Computed values

r2SCAN+rVV10 gives the band of the symmetric C-H stretch of CH3 bonded to Si (2 modes per cell) at the reacting site after the step O-H* + SiMe3(NEt2) → O-SiMe2(NEt2)* + CH4 on α-cristobalite SiO2(101) with 4.9 single silanols per nm² (1.6 nm² cell) (remark: the product may have lower forms) a mean bond length ⟨r⟩ of the stretching bonds of 1.094 Å and a Cartesian interatomic force constant along the bond of 30.1 eV/Å². PBE0-D3(BJ)//ωB97X-D3(BJ) gives the gas-phase dissociation As(NEt2)2(OH) → As(NEt2)(OH) + NEt2 (remark: not checked against measurements) a BDE(0 K) of 2.36 eV. r2SCAN+rVV10 gives the etch step (*Si)2(*SiH)Si• + C2F6(g) → (*Si)2(*SiH)SiF + CF3(CF2)(g) (the dangling bond taking F from C2F6) on H-terminated Si(100)-(2×1) (one H per dimer atom) (1.18 nm² cell) (remark: its k-points omit Γ, so the gap may be too wide) a lowest unoccupied orbital energy ε_LUMO of the slab relative to E_vac (post-step, any volatile product removed) of -3.79 eV. ωB97X-D3(BJ) predicts that the gas-phase insertion reaction of SiF2 with TiI4 giving Ti(SiF2I)I3 has a Hirshfeld (stockholder) charge of titanium in the product of 0.18 e and a Hirshfeld (stockholder) charge of silicon in the product of 0.28 e. harmonic transition-state theory on r2SCAN+rVV10//rev-vdW-DF2 predicts that the splitting of surface-bound MoF6 into adsorbed MoF5 and one fluorine adatom on the silicon-terminated (112) face of tetragonal MoSi2 precovered with 6.5 chlorine atoms per square nanometer (1.24 nm² cell) (remark: the same calculation in rev-vdW-DF2 missed its lab check on clean surfaces' barriers; the surface itself rearranges; the layer rearranges into a higher form than its reference, and a lower one may exist; may include a further rebuilding of the surface; any barrier to entering the layer is left out; may be too fast, as any rise to the separated fragments isn't counted) has a log10 of the reactive sticking coefficient at 300 °C, neglecting site blocking by the layer of 0.0. r2SCAN predicts that an O atom (bonded to 1 In and 3 Zn; 2.95 Å from the defect) at an O vacancy holding two H (charge 0; as two H on metals; the missing O was bonded to 4 In; nearest metals In at 2.2 Å, In at 2.3 Å, In at 2.4 Å, In at 2.8 Å and Zn at 3.0 Å) in a-InGaZnO (In:Ga:Zn = 2:1:3) (remark: such values missed their lab check; a learned potential made the glass) has a C_Q(¹⁷O) of -1.84 MHz and an electric field gradient asymmetry parameter of 0.52. r2SCAN predicts that an O atom (bonded to 3 Ga; 3.95 Å from the defect) at an O vacancy (charge +2; the missing O was bonded to 1 Ga and 2 Zn; nearest metals Ga at 2.2 Å, Zn at 2.4 Å, Zn at 2.6 Å, Ga at 3.2 Å and Ga at 3.5 Å) in a-InGaZnO (In:Ga:Zn = 1:4:1) (remark: not checked against measurements; a learned potential made the glass; includes a lasting rearrangement of the glass; without the cell's charged background, about 0.2 eV higher per unit of positive charge; with the core hole its sign may differ) has an O 1s binding energy shift without final-state effects, relative to the O average in the defect-free film of 0.74 eV and an O 1s binding energy shift in the initial-state approximation, relative to the same atom without the defect of -0.01 eV. HSE06//r2SCAN+rVV10 predicts that an isolated Ga adatom on single-layer MoSe2 (remark: the same calculation in r2SCAN+rVV10 missed its lab check on barriers) has an activation energy for adatom hopping along the easiest direction of 0.215 eV. harmonic transition-state theory on rev-vdW-DF2 predicts that the reaction Ni(CH2CHCH2)(Cp)* → Ni(CH2CHCH)(Cp)* + H* on Ni-terminated δ-Ni2Si(100) (axes b < a < c) precovered with 3.8 Cl per nm² (1.05 nm² cell) (remark: this method missed its lab check on clean surfaces' barriers; the barrier may be too high, as the path starts above the reactants' lowest state; the layer rearranges into a higher form than its reference, and a lower one may exist; may be too fast, as any rise to the separated fragments isn't counted) has a log10 of the reactive sticking coefficient at 300 °C, neglecting site blocking by the layer of 0.0. r2SCAN+rVV10 gives the band of the rock of GeH3 bonded to Si (mixed with the motion of the slab's own bonds; 2 modes per cell) at the reacting site after the step GeH4(g) → GeH3* + H* (at the two atoms of one dimer (bare Si and bare Si)) on adsorbate-free Si0.5Ge0.5(001)-2×1 (2.5 nm² cell) (remark: not checked against measurements; the product may have lower forms) an out-of-plane IR intensity per cell of 1.2 km/mol. optB88-vdW//rev-vdW-DF2 gives Ir(CH2CHCH2)(CO)3* → Ir(CO)3* + CH2CHCH2* on NH-precovered Ir(211) (7.7 NH/nm²) (1.82 nm² cell) (remark: the same calculation in rev-vdW-DF2 missed its lab check on clean surfaces' barriers; an adsorbed state may be short-lived; it may split as it lands; the barrier may be far too high, as the path may not begin at the reactant's lowest pose) a forward activation barrier from the adsorbed reactant of 1.17 eV. RPBE on rescaled r2SCAN geometries gives interstitial He diffusion in tetragonal Al3Nb (I4/mmm) (remark: not checked against measurements; one hop wasn't confirmed by a DFT saddle, so a barrier may be higher) a diffusion barrier in the (001) plane without zero-point correction of 0.92 eV and an activation energy for migration in the (001) plane including r2SCAN zero-point energy of 0.86 eV. r2SCAN gives an O atom (bonded to 3 In; 3.09 Å from the defect) at interstitial H (charge -1; as a hydroxyl; nearest metals Zn at 2.3 Å, Ga at 2.6 Å, In at 2.7 Å, In at 2.7 Å and In at 2.8 Å) in a-InGaZnO (In:Ga:Zn = 1:2:1) (remark: not checked against measurements; a learned potential made the glass; metals trap two of the electrons, and in HSE06 such forms are almost never as stable as charge +1; includes a lasting rearrangement of the glass; without the cell's charged background, about 0.2 eV higher per unit of positive charge; with the core hole its sign may differ) an O 1s binding energy shift without final-state effects, relative to the O average in the defect-free film of -0.78 eV and an O 1s binding energy shift in the initial-state approximation, relative to the same atom without the defect of -0.21 eV. LAK on r2SCAN geometries gives an O atom (of a hydroxyl; neighbours Zn at 2.05 Å (which has 4 O), Ga at 2.19 Å (5 O), Zn at 2.19 Å (5 O); H at 0.968 Å; 0.97 Å from the defect) at interstitial H (charge -1; as a hydroxyl; nearest metals Zn at 2.5 Å, Zn at 2.6 Å, Ga at 2.7 Å, Zn at 2.7 Å and Ga at 2.7 Å) in amorphous Ga-Zn oxide (Ga:Zn = 1:2) (remark: such values missed their lab check; a learned potential made the glass; metals trap two of the electrons, and in HSE06 such forms are almost never as stable as charge +1; includes a lasting rearrangement of the glass) a C_Q(¹⁷O) of -7.03 MHz and an electric field gradient asymmetry parameter of 0.26. RPBE//rev-vdW-DF2 predicts that the elementary step CH3NH2* + * → CH3* + NH2* on Si-terminated Mo5Si3(110) (remark: not checked against measurements) has an energy of reaction with all species adsorbed separately of -0.93 eV. rev-vdW-DF2 on r2SCAN+rVV10 geometries gives the reaction Si-N + H2 → Si-H + H-N of one molecule with one Si-N bond in amorphous Hf2Si2O5N2 (at one 1.74 Å bond picked as typical, with the attacked Si bonded to 1 O and 3 N, and the leaving N to 2 Si and 1 Hf at angles of 91° and 138° to the bond) (remark: the same calculation in r2SCAN+rVV10 missed its lab check on reaction energies; a learned potential made the glass; the search is unsure in glasses with a metal; the attacked bond doesn't fully break) a ΔEr with respect to the isolated gas molecule and the empty glass host (exothermic if < 0) of 1.17 eV. harmonic transition-state theory on rev-vdW-DF2 predicts that the reaction MoH2(EtCp)2* → MoH2(EtCp)* + (EtCp)* on Mo(110) precovered with 9.1 CO per nm² (1.75 nm² cell) (remark: this method missed its lab check on clean surfaces' barriers; the barrier may be far too high, as the path may not begin at the reactant's lowest pose; the barrier may be far too high, as the top wasn't joined to the reactant; no saddle, as the path falls straight to the products; may be too fast, as any rise to the separated fragments isn't counted) has a log10 of the reactive sticking coefficient at 300 °C, neglecting site blocking by the layer of 0.0. r2SCAN gives an In atom (bonded to 4 O and 1 H; to 4 O without the defect; 2.06 Å from the defect) at interstitial H (charge -1; as H on metal; nearest metals In at 1.8 Å, In at 2.1 Å, Zn at 2.2 Å, Zn at 2.4 Å and Zn at 3.2 Å) in a-InGaZnO (In:Ga:Zn = 1:1:4) (remark: such values missed their lab check, which had only other elements; a learned potential made the glass; usually not the lowest form at this charge) a nuclear quadrupole interaction constant C_Q(¹¹⁵In) of -140 MHz and an electric field gradient asymmetry parameter of 0.29. RPBE//rev-vdW-DF2 gives H transfer to the surface (SiH2I2* → SiHI2* + H*) on the Si-terminated NiSi2(111) slab with a preadsorbed Ni layer of 15.6 atoms nm⁻² (1.15 nm² cell) (remark: it binds differently on the clean surface) a transition-state destabilization relative to the clean surface, both energies referenced to the gas (positive = less stable) of -2.22 eV. PBEsol on HSE06 geometries predicts that the Ta_Hf–N_O center in HfO4Zr (Pc) (polar orthorhombic phase, Hf and Zr in alternate (001) planes, charge -1, spin 1/2, on the O site with 2 Hf and 2 Zr at a mean 2.19 Å, about C1 symmetry, nucleus: Zr with 6 O at 2.07 to 2.28 Å and 1 N at 2.09 Å, 3.42 Å from the atom with the most spin) (remark: not checked against measurements) has a ⁹¹Zr quadrupole coupling constant CQ of 27.9 MHz. r2SCAN predicts that a Zn atom (with a share of the trapped electrons; neighbours O at 2.03, 2.09 and 2.36 Å; nearest metal Zn at 2.40 Å; 2.82 Å from the defect) at an O vacancy holding one H (charge -1; as H on metal; the missing O was bonded to 2 Ga and 2 Zn; nearest metals Ga at 1.7 Å, Zn at 2.1 Å, Ga at 2.3 Å, Zn at 2.4 Å and Zn at 2.8 Å) in amorphous Ga-Zn oxide (Ga:Zn = 1:1) (remark: such values missed their lab check; a learned potential made the glass; it may ionize in a larger cell; metals trap two of the electrons) has an electric quadrupole interaction constant C_Q(⁶⁷Zn) of 38.1 MHz and an electric field gradient asymmetry parameter of 0.38. HISS predicts that an Ag_C center in cubic C (Fd-3m) (net spin 1 μB at charge +2 and 2 μB at charge +1) (remark: the spin is unsure; the carrier changes its orbital on the way; such barriers missed their lab check, and real ones can be far lower) has a Marcus barrier for hole capture in charge state +1 of 0.10 eV. HSE06 on r2SCAN geometries predicts that an O atom (bonded to 4 Zn at 1.93 to 2.11 Å) in amorphous GaZnO_x (Ga/Zn = 1/5) (defect-free, quenched sample 4) (remark: such values missed their lab check; a learned potential made the glass) has a C_Q(¹⁷O) of -2.45 MHz. PW6B95-D3(BJ)//ωB97X-D3(BJ) predicts that the pre-reactive complex for gas-phase ligand exchange between Nb(CH3)3Cl2 and Zn(C2H5)2 to form Nb(C2H5)(CH3)3Cl and Zn(C2H5)Cl (singlet) (remark: not checked against measurements) has a ΔH(298 K) relative to separated reactants of -24.7 kJ mol⁻¹. r2SCAN+rVV10 predicts that SiHMe3 adsorbed on fluorinated bixbyite Y2O3(111), with 3.1 bridging F per nm² (coverage 0.52 per nm², intact) has a Q_Bader(adsorbate), net of -0.02 e and a vacuum energy level shift on adsorption of -0.29 eV. PBEsol predicts that grain boundary diffusion of Ti along the Σ5 (310)[001] symmetric tilt grain boundary in fcc Rh (remark: the same calculation in r2SCAN missed its lab check; may depend on the cell's width) has a migration energy of the Ti interstitial or interstitialcy along [001] of 0.46 eV and a migration energy of the Ti interstitial or interstitialcy along [1-30] of 0.50 eV. PBE0-D3(BJ) on r2SCAN+rVV10 geometries predicts that one Ne atom in amorphous Zr2Al2O7 network (at one cell's lowest site, centred 2.26 Å from the nearest atom of the undisturbed glass, closest contact Ne to O 2.45 Å) (remark: not checked against measurements; a learned potential made the glass) has a solution energy E_sol (gas-phase reference, negative = bound) of 0.43 eV. LAK on r2SCAN geometries predicts that an In atom (bonded to 5 O; 3.51 Å from the defect) at an O vacancy holding one H (charge +1; as H on metal; the missing O was bonded to 3 Ga; nearest metals Ga at 1.7 Å, Ga at 2.0 Å, Ga at 2.3 Å, Ga at 3.3 Å and In at 3.5 Å) in amorphous InGaO_x (In/Ga = 1/1) (remark: such values missed their lab check, which had only other elements; a learned potential made the glass) has a nuclear quadrupole interaction constant C_Q(¹¹⁵In) of 283 MHz. PBE0-D3(BJ) gives gaseous FeCp2 a harmonic vibrational frequency of the most intense IR band of 842 1/cm. PBEsol on HSE06 geometries predicts that the Zr_Hf–C_O center in o-HfO2 (Pca2_1) (charge +1, spin 1/2, on the O site with 4 Hf at a mean 2.18 Å, about C1 symmetry, nucleus: Zr with 7 O at 1.97 to 2.80 Å and 1 C at 2.25 Å, part of the defect, 2.25 Å from the atom with the most spin) (remark: the electron may be partly the host's own; the isotropic part lacks core polarization) has a ⁹¹Zr anisotropic hyperfine coupling constant b (A∥ = a + 2b) of -0.46 MHz. CCSD(T)//ωB97X-D3(BJ) predicts that the CF3CF2CH2⁺ (rearranged structure) + OH⁻ ion-pair channel of electron collisions with C2F5CH2OH in the gas phase (parent molecule: 2,2,3,3,3-pentafluoro-1-propanol) (remark: not checked against measurements) has a 0 K thermochemical limit for the reaction of 10.40 eV. r2SCAN gives an O atom (bonded to 4 Zn; 3.21 Å from the defect) at interstitial H (charge +1; as a hydroxyl; nearest metals Zn at 2.4 Å, Zn at 2.5 Å, Zn at 2.5 Å, Zn at 2.6 Å and Zn at 2.6 Å) in amorphous InZnO_x (In/Zn = 1/5) (remark: such values missed their lab check; a learned potential made the glass; includes a lasting rearrangement of the glass; the sign means little, as η is near 1) a C_Q(¹⁷O) of 2.44 MHz and an electric field gradient asymmetry parameter of 0.96.